Mg2AgGeTe4 [I-42m], neutral Ag vacancy, 32-atom cell
functional: DFT (r2SCAN)
density of states within about 0.4 eV of the Fermi level: 0.260 states/eV per atom

Nb14RhTa [P4/mmm, tetragonal], Rh(Nb)⁰ (site 5 of 5), supercell size: 32 atoms
functional: DFT-PBEsol
density of states within about 0.4 eV of the Fermi level: 1.007 states/eV per atom

Sn3TeSe3 [P21/m], neutral Se vacancy (4-fold site), 28-atom cell
functional: hybrid DFT (HSE06)
density of states within about 0.4 eV of the Fermi level: 0.263 states/eV per atom

HfN8Nb5Ta2 [P1, triclinic]
functional: hybrid DFT (HSE06)
density of states within about 0.4 eV of the Fermi level: 0.211 states/eV per atom

WAl5 [C2/c], Ta substituting for W, 1 in 6
functional: DFT-PBEsol
density of states within about 0.4 eV of the Fermi level: 0.239 states/eV per atom

Ni3Sr2(110) surface [Cmce, orthorhombic], 4.5 Å thick film
functional: DFT-PBEsol
density of states within about 0.4 eV of the Fermi level: 1.568 states/eV per atom

La2Rh3PtP4 [C222], Ru substituting for Rh (4-fold site), 1 in 9
functional: DFT-PBEsol
density of states within about 0.4 eV of the Fermi level: 0.475 states/eV per atom

Ba3FeN3 [P6_3/m, hexagonal]
functional: TM
density of states within about 0.4 eV of the Fermi level: 0.236 states/eV per atom
largest spin moment on one atom: 1.455 μB

CuAl2Se4 [I-42m], As substituting for Se, 1 in 20
functional: hybrid DFT (HSE06)
remark: doubtful: this method may have relaxed the cell to another structure than the given one
density of states within about 0.4 eV of the Fermi level: 0.324 states/eV per atom

manganese mononitride [I4/mmm, tetragonal], Li(Mn), 1 in every 16 substituted
functional: DFT-PBEsol
density of states within about 0.4 eV of the Fermi level: 0.524 states/eV per atom
spin polarisation near the Fermi level: 1.20 %
net spin moment of the cell: 4.432 μB
largest spin moment on one atom: 2.749 μB

CuHf5Pb3 [P6_3/mcm, hexagonal], Ta(Hf) (8-fold site), 10% Ta-doped
functional: optB88-vdW
density of states within about 0.4 eV of the Fermi level: 0.700 states/eV per atom

NbPdZr2 [P4/mmm, tetragonal], Zr(Pd)⁰, supercell size: 32 atoms
functional: hybrid DFT (HSE06)
density of states within about 0.4 eV of the Fermi level: 0.795 states/eV per atom